First-principles data

DFT (PBEsol) gives ordered ZnS₀.₂₅Se₀.₇₅ (No. 7) an energy difference ΔE with respect to the Pmn21 ordered configuration of 1.906 meV atom⁻¹.

r2SCAN+D3(BJ) predicts that SnSSe (No. 36) has an energy difference ΔE with respect to the Pmn21 ordered configuration of 10.01 meV atom⁻¹.

r2SCAN meta-GGA predicts that Mg₂TiSiN₄ (No. 6) has an energy difference ΔE with respect to the Pmn21 ordered configuration of 27.69 meV atom⁻¹.